Simulation summary

transition-state theory on HSE06-D3(BJ)//r2SCAN+rVV10 gives HfCl4 adsorbed on a full inhibitor layer of (dimethylamino)dimethyl(3,3,3-trifluoropropyl)silane (bound by SiMe2(C2H4CF3)(NMe2) + H* → SiC5H10F3* + C2H7N; 2.1 per nm²), less one molecule per cell, on a-SiO₂ (4.1 OH/nm²) (at a gas pressure of 10 Pa, in a 1.45 nm² simulation cell) (remark: not checked against measurements; one patch of a glass that a learned potential made; the slab has a lower form; with estimated vibrations) a log10 of the equilibrium fractional coverage by the intact molecule, ignoring reactions (250 °C) of -4.0.

transition-state theory on optB88-vdW//r2SCAN+rVV10 gives MoOCl4 adsorbed on a full inhibitor layer of aniline (bound by aniline → C6H6N* + ½ H2; 2.7 per nm²), less one molecule per cell, on W (110), bare (at a gas pressure of 10 Pa, in a 1.48 nm² simulation cell) (remark: not checked against measurements; with estimated vibrations) a log10 of the equilibrium fractional coverage by the intact molecule, ignoring reactions (400 °C) of 0.0.